First-principles data

Compound; Case; Theory; Remark; Result
non-crystalline Ga-Zn oxide of metal composition Ga:Zn = 1:1; O atom (bonded to 1 Ga and 3 Zn at 1.89 to 2.18 Å), defect-free, quenched sample 1; LAK on r²SCAN geometries; "such values missed their lab check; a learned potential made the glass"; ¹⁷O quadrupole coupling constant (C_Q) 3.57 MHz
a-InGaZnO (In:Ga:Zn = 10:1:1); O atom (bonded to 3 In at 1.99 to 2.16 Å), defect-free, quenched sample 4; r²SCAN with semicore states; "such values missed their lab check; a learned potential made the glass; the sign means little, as η is near 1"; ¹⁷O quadrupole coupling constant (C_Q) 4.32 MHz
amorphous InGaZnO4; "O atom (bonded to 2 In and 1 Ga; 2.54 Å from the defect) at interstitial H (charge +1; as a hydroxyl; nearest metals In at 2.6 Å, In at 2.7 Å, Ga at 3.0 Å, Ga at 3.0 Å and Zn at 3.4 Å)"; HSE06 on r²SCAN geometries; "such values missed their lab check; a learned potential made the glass"; ¹⁷O quadrupole coupling constant (C_Q) 4.57 MHz
amorphous In-Ga-Zn oxide (In:Ga:Zn = 2:1:2); "O atom (bonded to 1 In and 3 Ga; 3.56 Å from the defect) at interstitial H (charge +1; as a hydroxyl; nearest metals Ga at 2.4 Å, In at 2.4 Å, In at 2.7 Å, Zn at 2.8 Å and Zn at 3.0 Å)"; r²SCAN; "such values missed their lab check; a learned potential made the glass"; "¹⁷O quadrupole coupling constant (C_Q) 3.05 MHz; quadrupole asymmetry parameter η 0.17"